CsInSe2 [C2]
functional: DFT-PBE
formation energy per atom: -0.90 eV per atom

Bi2AuO2I3 [Cmme]
functional: DFT-HSE06
computed smallest valence-to-conduction band separation at the same k-point: 0.57 eV